At the LC-ωPBE-D3(BJ)/SMD//B3LYP-D4 with no outer waters level, the aqueous conversion of [Ta(SO4)(OH)3(H2O)2] (distorted octahedral, singlet, ligand bound by 1 sulfuryl O) to [Ta(SO4)(OH)3(H2O)] (octahedral, singlet, ligand bound by 2 sulfuryl O) (balanced by liquid water; ligand, in any protonation state: sulfate) (remark: not checked against measurements) shows a ΔG° at 25 °C of 4.7 kJ/mol. At the ωB97M-V/SMD//B3LYP-D4 with no outer waters level, the aqueous conversion of [TiO(CH4N2O)(OH)2(H2O)2] (distorted octahedral, singlet, ligand bound by 1 carbonyl O) to [Ti(CH4N2O)(OH)4] (trigonal bipyramidal, singlet, ligand bound by 1 carbonyl O) (balanced by liquid water; ligand, in any protonation state: urea) (remark: not checked against measurements) shows a ΔG° at 25 °C of -12.4 kJ/mol. According to r²SCAN-D4/SMD//B3LYP-D4 with no outer waters, the aqueous conversion of [Co(NH2OH)(H2O)5]²⁺ (octahedral, quartet, ligand bound by 1 O on N, protonated at amine N) to [Co(NH2OH)(H2O)5]²⁺ (octahedral, quartet, ligand bound by 1 amine N, protonated at O on N) (ligand, in any protonation state: hydroxylamine) (remark: not checked against measurements) has a ΔG° at 25 °C of 0.8 kJ/mol. According to r²SCAN-D4/SMD//B3LYP-D4 with no outer waters, the aqueous conversion of [Cu(H3SiO4)(OH)(H2O)3] (square pyramidal, doublet, ligand bound by 1 O, protonated at O ×3) to [Cu(H2SiO4)(H2O)2] (square planar, doublet, ligand bound by 2 O, protonated at O ×2) (balanced by liquid water; ligand, in any protonation state: silicate) (remark: not checked against measurements) has a ΔG° at 25 °C of 9.8 kJ/mol.